amorphous SiO2 with 4.1 OH per nm², reaction [C6H4N3]* + RuO4 → [C6H4N3]O2RuO2* at a full inhibitor layer of benzotriazole (bound by benzotriazole + OH* → C6H4N3* + H2O; 2.1 per nm²), less one molecule per cell,, 1.45 nm² cell, gas at 10 Pa
functional: transition-state theory on r2SCAN+rVV10
remark: not checked against measurements; a higher saddle may lie on the way; an unconfirmed saddle; one patch of a glass that a learned potential made; the reference layer relaxed to a lower form; the slab has a lower form; with estimated vibrations
Arrhenius Ea of the reaction from the adsorbed state at 250 °C: 0.77 eV
base-10 logarithm of the Arrhenius A factor for reaction from the adsorbed precursor state in s⁻¹ at 250 °C: 12.0
decadic logarithm of the rate coefficient in s⁻¹ for reaction out of the adsorbed state at 250 °C: 4.6
log10 of the rate constant of the reverse reaction in s⁻¹ at 250 °C: 1.7
log10 of the forward rate per site in s⁻¹ at 250 °C, ignoring the reverse reaction: -2.9